DFT results

According to PBE+D3(BJ), rock-salt KF (+1% uniaxial strain parallel to [111]) has a computed smallest direct gap of 6.137 eV. Experimentally, unstrained KF (rock-salt, Fm-3m) has a band gap of 11.0 eV (approximate). At the DFT-PBEsol level, layered LiNiO2 (space group R-3m) shows a density of 4.915 g/cm³, a mean distance to the nearest neighbour of 1.985 Å, a lattice constant a of 2.858 Å, a lattice constant c of 13.99 Å and a mean distance from the Ni site to its 6 nearest neighbours of 1.946 Å. In experiments on LiNiO2 (R-3m), the density is 4.8 g/cm³ and a = 2.88, c = 14.2 Å (rhombohedral, hexagonal axes). According to DFT-PBEsol, a 2D sheet of NiO has a work function of 5.0 eV. According to DFT (LDA), NbTaLi₂O₆ (space group R3̄) (remark: doubtful: it includes the strain energy of another functional's geometry) has a formation energy of -2.9 eV per atom. According to PET-OMat-S (machine-learned potential), Zn2SeTe (space group P3m1) has a volume of 27 Å³ per atom. According to PBE+D3(BJ), Te-I (at p = 1.5 GPa) has a lattice constant a of 4.222 Å, a lattice constant c of 5.952 Å, a density of 6.917 g/cm³ and a change in volume of -3.558 %. In experiments on Te (hexagonal-rhombohedral, P3121) at ambient pressure, the density is 6.24 g/cm³ (293 K). In experiments on Te (α, P3121) at ambient pressure, a = 4.45, c = 5.93 Å. At the HSE06@PBE level, a 2D sheet of Sn₄S₅Se₃ (isotropic in-plane strain of +1.2%) (remark: doubtful) shows an electron affinity of 5.0 eV. According to HSE06@PBE, GaAl3As4 (space group Amm2) has a computed smallest direct gap of 1.878 eV. In the lab, Ga0.25Al0.75As (alloy, F-43m) shows a smallest direct gap of 2.42 eV (300 K, Schottky barrier photoresponse).